Q: What does AM05 give for SrAg2ZrSn2 (R3m) (-1.6% biaxial strain in the (0001) plane)?
A: The density of states within about 0.2 eV of the Fermi energy is 0.205 states/eV per atom, the strain energy is 5.220 meV/atom and the average in-plane stress (tensile positive) is -2.072 GPa.

Q: What does WC give for palladium nickel tin silicide (PdNi₃Sn₂Si₂) (Pm, #6)?
A: The density of states within about 0.2 eV of the Fermi energy is 0.456 states/eV per atom.